DFT results

## monoclinic Bi4 Cr2 Sn1 [P2₁/m, monoclinic]
r²SCAN+rVV10 results
magnetic moment: 0.01 μB per atom

## monoclinic Mg3 Se5 Ti1 [P2₁/m, monoclinic]
r²SCAN+rVV10 results
volume: 21.4 Å³ per atom

## triclinic B1 F6 P1 [P1, triclinic]
r²SCAN+rVV10 results
formation energy: -2.76 eV per atom

## cubic Co1 Cr1 Ru1 Si1 [F-43m, cubic], double counting: fixed, bands: r2scan, kelvin: 600
r²SCAN+DMFT at 600 K with a fixed double counting, paramagnetic results
paramagnet's gap by DMFT: 0.0 eV
lasting local moment by DMFT: 2.38 μB
instantaneous local moment by DMFT: 2.89 μB

## monoclinic S1 Sn1 Zn1 [P2₁, monoclinic]
r²SCAN+rVV10 results
volume: 23.7 Å³ per atom

## monoclinic Mg17 Mn3 O25 V5 [Cm, monoclinic]
r²SCAN+U results
density: 4.24 g/cm³
energy above competing phases: 28 meV/atom

## hexagonal Co6 Er2 Fe6 P7 [P-6, hexagonal], (20-21) slab
DFT (r2SCAN) results
surface energy: 1.97 J/m²

## MgMn2Rh2P4 [P-3m1]
r²SCAN+rVV10 results
formation energy: -0.54 eV per atom

## monoclinic Ge1 Ta4 [P2, monoclinic]
DFT (r2SCAN) results
density: 15.08 g/cm³
energy above competing phases: 59 meV/atom
cohesive energy: 7.35 eV/atom
states at Fermi level: 0.65 per eV per atom

## orthorhombic I4 N4 O2 Zr5 [Pmm2, orthorhombic]
r²SCAN+rVV10 results
density: 5.43 g/cm³
energy above competing phases: 77 meV/atom
cohesive energy: 6.06 eV/atom

## rhombohedral Mo3 O7 Zn1 [R3, rhombohedral]
DFT (r2SCAN) results
volume: 11.2 Å³ per atom

## rhombohedral In3 Sc1 Se6 [R-3m, rhombohedral]
r²SCAN+rVV10 results
formation energy: -0.88 eV per atom

## Cs3RuO2 [P42/mnm]
r²SCANh results
volume: 29.6 Å³ per atom

## triclinic Ag2 O5 Ru1 Sc1 [P1, triclinic]
DFT (r2SCAN) results
remark: the magnetic order is undecided
largest atomic moment: 1.31 μB
magnetisation: 0.00 T
size of the spin polarisation at Fermi level: 34 %

## trigonal Ac1 O2 P1 Th1 [P3m1, trigonal]
DFT (r2SCAN) results
magnetic moment: 0.00 μB per atom

## tetragonal B2 Mn4 Si1 W1 [I4/mcm, tetragonal], (001) slab
DFT (r2SCAN) results
surface energy: 2.08 J/m²

## cubic Al2 Fe1 Pd1 [Pm-3m, cubic]
DFT (r2SCAN) results
remark: the magnetic order is undecided
largest atomic moment: 1.30 μB
magnetisation: 0.09 T
size of the spin polarisation at Fermi level: 6 %
lead of parallel spins over the best other order: -143 meV per magnetic atom

## triclinic Ba1 S6 Sb2 Sn1 [P-1, triclinic]
DFT (r2SCAN) results
magnetic moment: 0.00 μB per atom

## trigonal N5 Sc4 Y1 [P-3m1, trigonal]
DFT (r2SCAN) results
magnetic moment: 0.00 μB per atom

## kagome-staircase Mn₃V₂O₈
r²SCAN+U results
formation energy: -2.30 eV per atom

## monoclinic Al1 Ga1 Ni2 S5 [C2/m, monoclinic]
r²SCAN+rVV10 results
density: 4.15 g/cm³
energy above competing phases: 40 meV/atom
cohesive energy: 4.32 eV/atom

## SrMnGa2O6 [I41/a]
r²SCAN+U results
formation energy: -2.25 eV per atom

## monoclinic Lu4 O5 [C2/m, monoclinic]
DFT (r2SCAN) results
formation energy: -3.49 eV per atom

## monoclinic Fe4 Sb4 Ti3 V1 [Pm, monoclinic]
DFT (r2SCAN) results
bulk modulus: 94 GPa

## B1 BaS, (100) slab
DFT (r2SCAN) results
surface energy: 0.37 J/m²

## monoclinic Dy3 O3 Sb1 [C2/m, monoclinic]
r²SCANh results
formation energy: -3.18 eV per atom

## monoclinic As2 Cu1 Ga1 Se2 [Cm, monoclinic], (010) slab
DFT (r2SCAN) results
surface energy: 0.54 J/m²

## Mn3ZnN [P21/m]
DFT (r2SCAN) results
magnetic moment: 0.00 μB per atom

## Ti2MnFeRuCu [P4mm]
DFT (r2SCAN) results
remark: the magnetic order is undecided
largest atomic moment: 3.71 μB
magnetisation: 0.08 T
size of the spin polarisation at Fermi level: 18 %
lead of parallel spins over the best other order: -161 meV per magnetic atom

## hexagonal O7 W2 Zr1 [P6₃mc, hexagonal]
r²SCAN+rVV10 results
formation energy: -2.47 eV per atom

## monoclinic Fe1 Mo1 O6 Y2 [P2₁/c, monoclinic]
r²SCAN+U results
largest atomic moment: 3.95 μB
magnetisation: 0.20 T
lead of parallel spins over the best other order: -129 meV per magnetic atom

## orthorhombic Ba1 Ni1 O4 Y1 [P2₁2₁2₁, orthorhombic]
r²SCAN+U results
formation energy: -2.59 eV per atom